First-principles data

Q: What does r2SCAN meta-GGA give for orthorhombic ZnWO₃F₂ (space group Cmcm, #63)?
A: The electron mass (along a) is 0.63 m_e, the electron mass (along b) is 2.8 m_e and the electron mass (along c) is 4.2 m_e.

Task: estimate the r²SCAN+U shifted to the HSE06 gap result for monoclinic SrCr(PO₄)₂ (space group C2/m, #12).
Answer: calculated onset above band gap 0.04 eV, onset of direct absorption at 10 per μm 1.94 eV, direct absorption at 589 nm 7.1 per μm and efficiency of an ideal solar cell 0.5 μm thick by direct absorption 24.1 %